1. TiMoSi4 (space group Amm2), +3% biaxial strain in the (001) plane: DFT-PBE longest Mo bond length in the first coordination shell 2.865 Å, strain perpendicular to the (001) plane -4.352 %
2. intermetallic WMo6 (space group Fmmm), ε_biax = +1.5% in the (001) plane: DFT-PBEsol longest Mo bond length in the first coordination shell 2.755 Å, strain perpendicular to the (001) plane -1.323 %